Computed values

Q: What does r2SCAN give for a neutral Sc-on-Bi antisite (Sc_{Bi}) in BiSc5Si2 [No. 69] (32-atom host supercell)?
A: The average outward displacement of the defect's nearest neighbors is -0.016 angstrom and the maximum host-atom displacement is 0.092 angstrom.

Task: estimate the r2SCAN result for a neutral Mn vacancy in Ta3Mn [Pm-3n] (32-atom cell).
Answer: average outward displacement of the defect's nearest neighbors 0.060 angstrom and maximum host-atom displacement 0.068 angstrom

Q: What does r2SCAN give for a neutral Pd-site vacancy (V_{Pd}) (site 3 of 4) in Pd13Tl9 [No. 164] (44-atom host supercell)?
A: The average outward displacement of the defect's nearest neighbors is -0.027 angstrom and the maximum host-atom displacement is 0.098 angstrom.

Task: estimate the HSE06 result for a neutral Cl-site vacancy (V_{Cl}) in AgCl2Li [No. 115] (32-atom host supercell).
Answer: average outward displacement of the defect's nearest neighbors -0.110 angstrom and maximum host-atom displacement 0.654 angstrom